HSE06 gives V_In near the In0.5Ga0.5As/InP(001) interface, with the In0.5Ga0.5As pseudomorphic (depth 2.2 Å in In0.5Ga0.5As from interface 1, 4 As nearest neighbours) (remark: one site in one model; the defect moves or rebonds away from this site) a total spin magnetisation in charge state +3 of 0.00 μB and a minimum arsenic–arsenic separation across the vacancy in the +3 charge state of 2.48 Å. harmonic transition-state theory on optB88-vdW//rev-vdW-DF2 predicts that iodine transfer from cyclo[CH(SiI)CHCHCHCH]* to the mixed Mo–Si-terminated tetragonal MoSi2(110) surface, giving cyclo[CH(Si)CHCHCHCH]* + I* (remark: the same calculation in rev-vdW-DF2 missed its lab check on barriers; no saddle, as the path falls straight to the products) has a lg(k_fwd/s⁻¹) at 200 °C of 11.4, a lg(k_fwd/s⁻¹) at 300 °C of 11.8, a lg(k_fwd/s⁻¹) at 400 °C of 12.2 and a log10 of the site-normalized backward rate constant in s⁻¹ at unit coverages, 300 °C of 12.0.